Calculated properties

Zr-Ni-Cu compound Zr4NiCu in I422, #97, (100) slab, t_film = 6.5 Å
functional: PBEsol
surface formation energy: 2.0 J/m^2